Q: What does r2SCAN ΔSCF on r2SCAN+rVV10 geometries give for a W atom (in F5W; bonded to 5 F, and to Si of the surface) of reacted WF6 (split into F5W (on Si) and F (on Si)) on bare NiSi (010) substrate (Pnma axes, b < a, c) (areal coverage of 0.89 per square nanometer) (remark: not checked against measurements; the thin slab distorts; the surface is metastable, as it has a lower form; other products may be lower; less sure for a transition metal in a compound)?
A: The ΔBE(W 4f7/2) vs. W bonded to 6 F in gas-phase WF₆, after adding the work function Φ of the adsorbate-free surface is -7.38 eV, the tungsten 4f7/2 chemical shift (initial-state part, relative to tungsten bonded to 6 F in WF₆ vapour, after adding the work function of the surface without adsorbates) is -2.71 eV and the core-hole relaxation component of the tungsten 4f7/2 binding energy shift relative to W bonded to 6 F in an isolated WF₆ molecule, vacuum-aligned by adding the work function of the adsorbate-free slab is -4.67 eV.